Computed values

DFT-PBEsol gives OV$_{3}$ [No. 121] a theoretical band gap of 0.00 eV.